Computed values

We ran r2SCAN+rVV10 on a Si atom (in SiH2; bonded to 2 H, and to 2 Si and Ti of the surface) of reacted SiH2Cl2 (split into SiH2 (on Si and Ti) and 2 × Cl (on Ti)) on bare C54-TiSi2(001) (coverage 0.64 per nm²) (remark: the thin slab distorts; the surface is metastable, as it has a lower form; other products may be lower) and found that its shortest bond length Si-H is 1.48 Å, its longest bond length Si-H is 1.62 Å, its bond length Si-Si (to the surface) is 2.31 Å, its bond length Si-Ti (to the surface) is 2.66 Å and its height above the adsorbate-free surface's top heavy atom is 1.8 Å.